compound	symmetry	case	theory	remark	result
AlSiO3 (10-10) surface	P-31m	4.1 Å slab	r²SCAN	-	computed lowest direct bandgap 3.668 eV
LuSc3HfN4	Cm	-	PET-OMat-S (machine-learned potential)	-	atomic volume 13.4 Å³ per atom
SnPtO4	-	two-dimensional (2D) nanosheet	SCAN	-	valence band maximum below the vacuum level 7.67 eV
Ba2AgAuSb2	P-6m2	-	rVV10	-	density of states within about 0.4 eV of the Fermi energy 0.181 states/eV per atom
Zr6MnIn2	P-62m	neutral Mn-on-In antisite (Mn(In)), 27-atom host supercell, chemical potentials taken from the elemental phases	r2SCAN+rVV10	-	defect formation energy 2.22 eV
CrSbSe	P213	neutral Sb-on-Se antisite, 24-atom cell	r²SCAN	doubtful: the moment doesn't fit the electron count, so bands are partly filled on this k-mesh	M_tot per cell 24.24 Bohr magnetons; max. atomic spin moment ms 3.202 Bohr magnetons
Nb3PdS6	R-3	(11-20) surface, 11.6 Å film	r²SCAN	-	work function 5.35 eV
NbFeCoGa	F-43m	-	PBEsol	-	computed Eg 0.00 eV